DFT results

Task: estimate the r2SCAN with a full core hole result for an O atom (neighbours Zn at 1.91 Å (which has 4 O), Zn at 2.08 Å (4 O), In at 2.09 Å (5 O), In at 2.22 Å (5 O)) in a-In–Ga–Zn–O with cation ratio In:Ga:Zn = 2:1:2 (pristine, quenched model 3, 1 eV broadening, energies calibrated against the measured ZnO peak) (remark: such values missed their lab check; a learned potential made the glass).
Answer: X-ray absorption onset E_onset at the O K edge (0.25 Mb criterion) 531.82 eV, centre of gravity of the oxygen K-edge X-ray absorption spectrum over 528–548 eV 538.74 eV, X-ray absorption peak energy E_p (O K edge, 1st of 3 peaks) 534.2 eV, O K-edge absorption peak energy (2nd of 3 peaks) 537.5 eV and position of the 3rd of 3 oxygen K-edge X-ray absorption peaks 542.5 eV

Q: What does a collision-limit estimate on PBE0-D3(BJ) give for the gas-phase reaction SiEt3 → SiEt2 + Et (remark: not checked against measurements)?
A: The log10(k∞,max/s⁻¹) at 200 °C is -8.9, the log10(k∞,max/s⁻¹) at 300 °C is -3.9 and the log10(k∞,max/s⁻¹) at 400 °C is -0.4.

Task: estimate the rev-vdW-DF2//r2SCAN+rVV10 result for the reaction PH3(g) → PH2* + H* (dissociative adsorption) at the two atoms of one dimer (bare As and bare As) on adsorbate-free c(4×4)β GaAs(001) (central dimer of the block, 1.28 nm² surface cell) (remark: r2SCAN+rVV10 missed its lab check on barriers; other bonds change too).
Answer: E_a,rev 0.54 eV

Q: What does DD-PBE0 on HSE06 geometries give for interstitial Fe in beta-Si3N4 in P63/m (charge +2, spin 2, about Ci symmetry, nucleus: Si with 4 N at 1.72 to 1.78 Å, 3.47 Å from the atom with the most spin, mean of 2 alike, the highest in isotropic coupling's size of 3 such) (remark: the isotropic part lacks core polarization)?
A: The isotropic ²⁹Si hyperfine parameter A_iso is 0.39 MHz and the ²⁹Si anisotropic hyperfine parameter b (with A∥ = a + 2b) is -0.33 MHz.

Q: What does r2SCAN+rVV10 give for acetic acid adsorbed on bare TiN(111), ending in Ti (adsorbed without dissociation, 1.08/nm²) (remark: the slab's magnetism is unchecked; the slab's magnetism is probably much exaggerated; at best metastable, as a reacted form is lower in r2SCAN+rVV10)?
A: The adsorption-induced deformation energy of the surface is 0.10 eV, the E_def(adsorbate) is 3.88 eV, the interaction energy between the deformed adsorbate and the deformed surface is -7.13 eV and the nonlocal vdW term of the adsorption energy is -0.37 eV.

Task: estimate the HSE06 (relaxed in HSE06) result for an O vacancy in amorphous Ga-Zn oxide (Ga:Zn = 1:1) (162-atom sample no. 8, Fermi level at the conduction band minimum, against ½O2) (remark: a learned potential made the glass; not checked against measurements).
Answer: E_form,min + E_mig (long-range), charge +2 5.02 eV

Q: What does DD-r2SCAN give for the Ag(Si)–H(i) pair in diamond cubic Si in Fd-3m (net magnetization 2 μB (q = 0), 1 μB (q = -1)) (remark: the spin is unsure; such values missed their lab check)?
A: The free-to-bound emission linewidth at 0 K (electron capture in charge state 0) is 0.09 eV and the FWHM at 0 K of the luminescence from hole capture by a centre of charge -1 is 0.11 eV.

Q: What does ωB97M-V//ωB97X-D3(BJ) give for gaseous In(SH) (name: (sulfanyl)indium)?
A: The spin multiplicity of the ground state is 1.

Task: estimate the DFT-r2SCAN result for Si-terminated C40 NbSi2(10-10) with a flat, clean surface (cut with its top layer 0.66 Å above the next (Si) layer, termination variant 1, primitive surface cell).
Answer: top interlayer relaxation Δd_12 (negative = contraction) -29.3 %

Q: What does r2SCAN+rVV10 give for ZrO2:Te (Pca2₁, Te on 6.25% of cation sites) (zero stress, one Zr30Te2O64 SQS supercell, coherent switching, oxygen moving across the cation planes, Pbcm pathway) (remark: not checked against measurements)?
A: The polarisation switching barrier is 145.7 meV per formula unit, the ΔE(reversed − initial), same dopant site occupancy is 0.1 meV per formula unit and the P_sp (half the switching charge along c) is 69.7 μC/cm².

Q: What does a collision-limit estimate on ωB97M(2)//PBE0-D3(BJ) give for the gas-phase reaction MoOCl4 → MoCl4 + O (remark: not checked against measurements)?
A: The log10(k∞,max/s⁻¹) at 200 °C is -35.4, the log10(k∞,max/s⁻¹) at 300 °C is -26.2 and the log10(k∞,max/s⁻¹) at 400 °C is -19.7.

Q: What does r2SCAN+rVV10//rev-vdW-DF2 give for the elementary step CH2CHCCH2O* + O* → CHCHCCH2O* + OH* on Ru(10-15) (remark: the same calculation in rev-vdW-DF2 missed its lab check)?
A: The reaction barrier referenced to the separately adsorbed reactants is 1.50 eV.

Q: What does DFT-HSE06 give for As on Zr's site in monoclinic ZrO2 in P21/c (charge 0, spin 1/2, about C1 symmetry, nucleus: O with 3 Zr at 2.10 to 2.18 Å, 2.62 Å from the atom with the most spin) (remark: this charge is never the stable one)?
A: The l = 1 component of the spin population in the atom's PAW sphere is 0.065 electrons.

Task: estimate the ωB97M-V/C-PCM//B3LYP-D4 result for Si-N bond breaking by H2O (H3PO4-assisted, aqueous, Si3N4 cluster model SiF3-N(SiH3)2) (plus 3 explicit H2O, etchant conc. 1 M, proceeding associatively) (remark: this method missed its lab check).
Answer: G_rel of the reactant complex (RC) at 25 °C, with the infinitely separated reactants set to zero 30.4 kJ/mol, first transition-state free energy referenced to the reactants at infinite separation (silicon–oxygen bond formation, 25 °C) 44.2 kJ/mol, relative free energy ΔG of the adduct IM1 at 25 °C (separated reactants taken as zero) 25.3 kJ/mol, ΔG of the second intermediate vs. separated reactants (adduct, 25 °C) 44.5 kJ/mol, Gibbs free energy of TS3 (H transfer) relative to the separated reactants at 25 °C 45.3 kJ/mol and Gibbs free energy change for forming the third intermediate (adduct) from the isolated reactants at 25 °C 16.5 kJ/mol

Q: What does DFT-PBEsol give for polar orthorhombic (Pca21) Hf0.5Zr0.5O2 with Cr on 6.25% of the cation sites and compensating vacancies on 1.56% of the O sites (fully relaxed, single Hf15Zr15Cr2O63 SQS) (remark: not checked against measurements)?
A: The unit-cell edge length a is 5.233 Å, the cell parameter b is 5.025 Å and the c is 5.041 Å.

Task: estimate the CCSD(T)//ωB97X-D3(BJ) result for the gas-phase DEA reaction TaHF2 + e⁻ → TaF2 + H⁻ (remark: not checked against measurements; a ground state's spin is unsure).
Answer: thermochemical threshold at 0 K 2.41 eV

Q: What does ωB97M-V/SMD//B3LYP-D4 give for NH3-mediated Ti–O bond hydrolysis in Ti(OH)3–OTi(OH)3 (TiO2 cluster model) in water (microsolvated by 3 additional H2O, c(etchant) = 1 mol/L, bond hydrolysis) (remark: this method missed its lab check; the metal has fewer neighbors than in many solids, so may react far more easily than its film; the metal may hold too few waters; ωB97M-V's barriers on metals are below measured ones; forms with a further bridge, which can be much lower, were left out)?
A: The ΔG‡(25 °C, largest rise from reactants or any earlier minimum) is 39.9 kJ/mol and the log₁₀(k_TST/s⁻¹) per bond (25 °C, [etchant] = 1 M) is 5.8.

Task: estimate the harmonic transition-state theory on rev-vdW-DF2 result for the reaction Ni(CO)4* → Ni(CO)3* + CO* on Al/Ni-terminated NiAl(110) precovered with 3.2 CH3 per nm² (cell cross-section 0.94 nm^2) (remark: this method missed its lab check on clean surfaces' barriers; it may split as it lands; may be too fast, as any rise to the separated fragments isn't counted).
Answer: log10 k_fwd (s⁻¹) at 200 °C 11.6, log10 k_fwd (s⁻¹) at 300 °C 11.8 and log10 k_fwd (s⁻¹) at 400 °C 11.9

Task: estimate the ωB97M-V//ωB97X-D3(BJ) result for the gas-phase dissociation C2F5COF⁻ → C2F5⁻ + FCO (parent molecule: pentafluoropropionyl fluoride) (remark: not checked against measurements).
Answer: dissociation energy D_0 2.46 eV

Q: What does HSE06 on r2SCAN+rVV10 geometries give for a free-standing Hf0.5Zr0.5O2 slab (parent phase: antipolar orthorhombic Pbca, orientation: (100), cation layers: 6) (10.0 x 5.2 x 5.1 Å reference cell for hkl, interleaved Hf and Zr planes, top and bottom surfaces each with 2 H2O adsorbed per 27 Å² cell) (remark: not checked against measurements; sensitive to the arrangement of H)?
A: The absolute electrostatic potential energy difference between the vacuum regions on either side of the slab is 0.00 eV and the ionization energy shift with respect to the bare film (referenced to the bulk band edge, average of both faces) is -0.45 eV.

Q: What does LAK on r2SCAN geometries give for an O atom (bonded to 1 In, 1 Ga and 2 Zn; 3.78 Å from the defect) at an O vacancy holding one H (charge -1; as H on metal; the missing O was bonded to 1 In, 1 Ga and 2 Zn; nearest metals Ga at 1.7 Å, Zn at 1.9 Å, In at 2.4 Å, Zn at 2.5 Å and Ga at 3.5 Å) in amorphous InGaZnO4 (cooled at 3 K/ps) (remark: such values missed their lab check; a learned potential made the glass; it may ionize in a larger cell; metals trap two of the electrons, and in HSE06 such forms are almost never as stable as charge +1)?
A: The NQCC C_Q for ¹⁷O is 2.36 MHz.

Q: What does r2SCAN + T-matrix and Boltzmann transport give for Si(Al) in zinc-blende AlP in F-43m (charge state +1, free-carrier scattering neglected) (remark: this method missed its lab check on dopants that give free carriers; the defect's scattering is probably a little low)?
A: The phononic thermal conductivity at 300 K with 1 × 10¹⁷ defects per cubic centimeter is 106 W m-1 K-1, the lattice thermal conductivity at 300 K for a defect concentration of 1 × 10¹⁸ cm⁻³ is 106 W m-1 K-1, the phonon thermal conductivity at 300 K and a defect density of 1 × 10¹⁹ cm⁻³ is 103 W m-1 K-1, the lattice thermal conductivity at 300 K for a defect concentration of 1 × 10²⁰ cm⁻³ is 89.3 W m-1 K-1 and the κ_L at 300 K with 1 × 10²¹ defects/cm³ is 54.3 W m-1 K-1.

Task: estimate the a collision-limit estimate on r2SCAN-D4//PBE0-D3(BJ) result for the gas-phase reaction GeMe2(NH2)2 → GeMe2(NH2) + NH2 (remark: not checked against measurements).
Answer: log10(k∞,max/s⁻¹) at 200 °C -18.7, log10(k∞,max/s⁻¹) at 300 °C -12.2 and log10(k∞,max/s⁻¹) at 400 °C -7.6

Task: estimate the r2SCAN ΔSCF on HSE06 geometries result for a C atom (bonded to 4 Si at 1.87 to 1.89 Å; 6.4 Å into the 4H-SiC from the interface at the Si face (0001) of 4H-SiC) in a stack of SiO2/4H-SiC structure (polar faces) after nitridation (remark: atoms' shifts narrowly missed their lab check; one small model of the interface).
Answer: ΔBE(C 1s) vs. the 4H-SiC interior mean -0.02 eV

Task: estimate the PBEsol on r2SCAN geometries result for La interstitial in hydrogenated amorphous silicon (a-Si:H, 10 at.% H) (midgap Fermi level) (remark: not checked against measurements; a learned potential made the glass).
Answer: equilibrium charge state 1 e

Q: What does r2SCAN+rVV10 give for Rh_5 on α-cristobalite SiO2(101) with 4.9 F/nm² (lowest-energy isomer identified, without surface reaction) (remark: this method missed its lab check; rests on an intact structure that is metastable against reacting with the surface)?
A: The energy per metal atom referenced to the bulk phase of the metal is 2.88 eV, the average binding energy per atom of the supported cluster, free-atom reference (positive = bound) is 2.91 eV and the energy to split into supported clusters of 3 and 2 atoms is 4.89 eV.

Q: What does RPBE give for Ru/NiSi(010) (single adatom, clean surface, Pnma setting with b shortest) (remark: the same calculation in r2SCAN+rVV10 missed its lab check on barriers; probably depends on the cell's size; the thin slab distorts; the surface is metastable, as it has a lower form)?
A: The lowest-barrier direction's hop activation energy is 1.765 eV and the E_d (hopping, second easiest direction) is 3.163 eV.

Task: estimate the r2SCAN with HSE06 band edges result for Li(i) in alpha-Al2O3 in R-3c (μ_i = μ_i(pure element) for every species) (remark: a lower state may be missing; not checked against measurements).
Answer: defect formation energy at mid-gap 0.05 eV and equilibrium charge state for a mid-gap Fermi level 1 e

Task: estimate the PBE0-D3(BJ)//ωB97X-D3(BJ) result for gaseous VO2 (name: vanadium dioxide) (remark: not checked against measurements; the double hybrid and the other functionals disagree).
Answer: vertical ionization energy 9.23 eV

Task: estimate the transition-state theory on rev-vdW-DF2//r2SCAN+rVV10 (no better than guessing on published processes) result for the initial uptake of (1,3-cyclohexadiene)(p-cymene)ruthenium with no inhibitor on clean C54 TiSi2(001) versus amorphous SiO2 with 4.1 OH groups per nm² (p_precursor = 10 Pa) (remark: this method missed its lab check on sticking probabilities; first steps on ideal surfaces, not a film's selectivity; one patch of a glass that a learned potential made; the limits are for a further step that takes 1 s or no time; the slab has a lower form; this approach missed its lab check on selectivity; uptake on SiO2 may be too low; uptake on TiSi2(001) may be too high).
Answer: lower end of the estimated range of log10 of the TiSi2(001) versus SiO2 uptake-rate ratio at 150 °C 3.1, lower end of the estimated range of log10 of the TiSi2(001) versus SiO2 uptake-rate ratio at 250 °C 3.9, lower end of the estimated range of log10 of the TiSi2(001) versus SiO2 uptake-rate ratio at 350 °C 4.4, upper bound of the log10 uptake-rate ratio of TiSi2(001) to SiO2 at 150 °C 9.8, upper bound of the log10 uptake-rate ratio of TiSi2(001) to SiO2 at 250 °C 11.8 and upper bound of the log10 uptake-rate ratio of TiSi2(001) to SiO2 at 350 °C 12.4

Q: What does HSE06 on r2SCAN geometries give for an H atom (neighbours Ga at 1.66 Å (which has 4 O), Ga at 1.77 Å (4 O); nearest O at 2.62 and 2.66 Å) at an O vacancy holding one H (charge 0; as H on metal; the missing O was bonded to 3 Ga; nearest metals Ga at 1.8 Å, Ga at 1.8 Å, Ga at 2.4 Å, Ga at 3.4 Å and Ga at 3.5 Å) in In-Ga-O in the amorphous phase (In:Ga at. ratio 1:5) (remark: not checked against measurements; a learned potential made the glass; this form is never the stable one in HSE06)?
A: The ¹H isotropic hyperfine coupling constant is 5.2 MHz, the smallest-magnitude eigenvalue of the ¹H hyperfine matrix is 4.1 MHz, the principal ¹H hyperfine coupling constant of intermediate magnitude is 4.6 MHz and the ¹H hyperfine coupling tensor principal component (largest in magnitude) is 6.9 MHz.

Q: What does DFT-HSE06 give for interstitial H in amorphous In-Ga oxide (In:Ga = 1:1) (mean over 13 sites with 1 In + 1 Ga around the site) (remark: a learned potential made the glass; not checked against measurements; in r2SCAN it would probably ionise first at some sites)?
A: The smallest activation energy for an elementary H jump between metal cations, charge state -1 is 0.77 eV.